1. Rh$_2$Al$_2$WNb (No. 44): SevenNet-l3i5 (machine-learned potential) volume 15.0 Å³ per atom
2. Fe4N3 (I4/mmm): SevenNet-l3i5 (machine-learned potential) volume 9.1 Å³ per atom